[mTASK] LiYI₄ (P2/m), 2D sheet, 1 monolayer: ionization energy = 6.8 eV